r2SCAN with HSE06 band edges run on rhombohedral Rb2Cd(SeO3)2 (space group R-3m), oxygen interstitial (O_i), Δμ at the growth limit of lowest defect ΔHf (remark: further charges may be stable) finished: charge-state 0 formation energy (EF at the VB maximum) = 0.81 eV, charge-state -1 formation energy (EF at the VB maximum) = 4.75 eV, charge-state -2 formation energy (EF at the VB maximum) = 8.86 eV
r²SCAN run on Co2Al9 (space group P21/c), dilute Au solute (remark: it replaces Co; with a chemical potential of -1.56 eV for the replaced atom) finished: heat of solution ΔH_sol from the pure element = -0.72 eV
r2SCAN+rVV10 with HSE06 band edges run on triclinic ZnIn2Te3Se (space group P1), indium-site tin (Sn_In), crystallographic site 1a located at 0.24, 0.76, 0.48 finished: PL band width W(300 K) for hole capture by the 0 state = 0.32 eV
r2SCAN with HSE06 band edges run on baghdadite (Ca3ZrSi2O9), zirconium-site cobalt (Co_Zr), Δμ at the growth limit of lowest defect ΔHf finished: charge-state -3 formation energy (EF at the VB maximum) = 13.99 eV
r2SCAN with HSE06 band edges run on beta-BaCu4S3, sulfur-site phosphorus (P_S), Wyckoff position 4c at (0, 0.94, 0.25) (remark: The perfect crystal gains by a distortion that a defect or a carrier set off in another calculation, so it is probably unstable at 0 K, and these numbers are for the undistorted form) finished: (0/1-) CTL above the VBM = 0.01 eV, (0/1-) CTL below the CBM = 0.87 eV
r²SCAN run on rhombohedral Hf12ZrN7 (space group R-3), neutral nitrogen vacancy defect (Vac_N), Wyckoff position 18f (0.05, 0.87, 0.83), in the N-rich limit finished: energy of formation = 3.73 eV
r²SCAN run on monoclinic NaZn(SO4)F (space group C2/c), (130) face, outermost layer 2 O, subsurface OF finished: outward relaxation of surface O atoms relative to the slab center = -0.11 Å
HSE06 run on α-quartz SiO2 (space group P3221), C on O's site next to Mg on Si's site (remark: C_O–Mg_Si(-3) may not be converged; C_O–Mg_Si(-4) may not be converged) finished: (3-/4-) CTL above the VBM = 7.67 eV, (3-/4-) CTL below the CBM = 0.11 eV
r²SCAN run on cubic ZnBe3Se4 (space group P-43m), neutral selenium vacancy defect (Vac_Se), under selenium-rich conditions finished: E_f (unrelaxed) = 5.17 eV, change in net magnetisation = 0.0 μ_B
r2SCAN+rVV10 run on tetragonal BaCdSbF (space group P4/nmm), (101) face, outermost layer Ba, subsurface CdF, from the bulk band edges finished: electron affinity (EA) = 2.18 eV
DD-RSH-CAM run on BaAl(BO3)F2 (space group P-62c), Si on Al's site finished: (1+/1-) CTL above the VBM = 8.38 eV, (1+/1-) CTL below the CBM = 2.57 eV, (1-/2-) CTL above the VBM = 9.16 eV, (1-/2-) CTL below the CBM = 1.79 eV
r2SCAN with HSE06 band edges run on tetragonal ZrO2 (space group P42/nmc), zirconium-site germanium (Ge_Zr) (remark: further charges may be stable) finished: N_unpaired (q = +4) = 0.00, N_unpaired (q = +3) = 1, N_unpaired (q = 0) = 0.00, N_unpaired (q = -2) = 0.00